Calculated properties

1. RhAg8Ge8Si7P24 (Cm): r²SCAN formation energy per atom -0.1 eV atom⁻¹